Mn2AlB2 MAB phase, Cr-for-Al substitution, 1 out of 5 / PET-OMat-S (machine-learned potential) / ΔE_sub 0.99 eV
monoclinic Pb4SSeTe2 [Pm], neutral S-on-Se antisite, 32 atoms per supercell / r2SCAN meta-GGA / mean outward relaxation of the nearest neighbours around the defect -0.070 angstrom / max. displacement of host atoms 0.095 angstrom